DFT results

IrPTe(010) surface (Pca21), 6.1 Å thick
functional: HSE06
avg. NN distance rNN: 2.364 Å
film thickness (nucleus to nucleus): 4.492 Å
minimum interatomic distance: 2.281 Å

Sc5Fe (C2/m)
functional: MACE-MPA-0 (machine-learned potential)
bulk modulus K: 48 GPa

HgPtCl6 (C2/m)
functional: PET-OMat-S+D3(BJ) (machine-learned potential)
frequency of the lowest Γ-point optical mode (negative values denote imaginary frequencies): 40.97 cm⁻¹

Ni9Zn2Sb (P4/mmm), substitutional Pb on the Sb site, on 1 of 4 sublattice sites
functional: optPBE-vdW
remark: doubtful: it includes the strain energy of another functional's geometry
ΔE_sub: 1.2 eV